{"formula": "ordered W0.5Mo0.5S0.75Se1.25", "sg": "P3m1", "case": "+0.8% biaxial strain in the (0001) plane", "xc": "PBE+D3(BJ)", "strain energy E_s [meV/atom]": 1.872, "direction-averaged in-plane stress σ_ip (positive for tension) [GPa]": 2.019}
{"formula": "intermetallic CrAl5", "sg": "P6322", "case": "+1.5% biaxial strain in the (0001) plane, other dimensions held", "xc": "MACE-MPA-0 (machine-learned potential)", "strain energy E_s [meV/atom]": 4.065, "direction-averaged in-plane stress σ_ip (positive for tension) [GPa]": 2.815}
{"formula": "ordered Ba0.5Sr0.5TiO3", "sg": "Fm-3m", "case": "+1.12% shear strain between [001] and [110]", "xc": "rigid-ion Morse (force field)", "strain energy E_s [meV/atom]": 0.626, "shear stress τ [GPa]": 1.437}
{"formula": "Bi2Sb (bismuth antimonide)", "sg": "C2/m", "case": "-1% uniaxial strain along [001]", "xc": "DFT (PBEsol)", "strain energy E_s [meV/atom]": 0.402, "longitudinal stress in uniaxial tension (+) or compression (−) [GPa]": -0.366}
{"formula": "ordered RuCoZnSi0.5Ge0.5", "sg": "P-4m2", "case": "+2.25% shear strain between [100] and [001]", "xc": "PET-OMat-S (machine-learned potential)", "strain energy E_s [meV/atom]": 1.577, "shear stress τ [GPa]": 1.761}
{"formula": "ordered In0.5Al0.5N", "sg": "P3m1", "case": "-3% uniaxial strain along [0001]", "xc": "DFT (PBEsol)", "strain energy E_s [meV/atom]": 10.27, "longitudinal stress in uniaxial tension (+) or compression (−) [GPa]": -8.089}
{"formula": "ordered Sn0.125Si0.875", "sg": "P-43m", "case": "+1% biaxial strain in the (001) plane", "xc": "revPBE", "strain energy E_s [meV/atom]": 1.924, "direction-averaged in-plane stress σ_ip (positive for tension) [GPa]": 1.388}
{"formula": "Cs2MgH2F2", "sg": "I4/mmm", "case": "-3% uniaxial strain along [001]", "xc": "DFT (LDA)", "strain energy E_s [meV/atom]": 2.352, "longitudinal stress in uniaxial tension (+) or compression (−) [GPa]": -1.521}
{"formula": "ordered PtNiGe0.5Si1.5", "sg": "Pm", "case": "+0.8% biaxial strain in the (100) plane", "xc": "DFT (PBE)", "remark": "doubtful", "strain energy E_s [meV/atom]": 1.405}
{"formula": "MgSiO3", "sg": "C2/m", "case": "+2% biaxial strain in the (001) plane, other dimensions held", "xc": "DFT (PBEsol)", "strain energy E_s [meV/atom]": 7.453, "direction-averaged in-plane stress σ_ip (positive for tension) [GPa]": 6.542}
{"formula": "MoSSe", "case": "sheet, -1% biaxial strain in its plane", "xc": "DFT (PBE)", "strain energy E_s [meV/atom]": 2.945, "average in-plane stress (tensile positive) [N/m]": -1.573}
{"formula": "fluorite CdF2", "sg": "Fm-3m", "case": "+2% biaxial strain in the (111) plane", "xc": "DFT (PBE)", "strain energy E_s [meV/atom]": 2.436, "direction-averaged in-plane stress σ_ip (positive for tension) [GPa]": 1.614}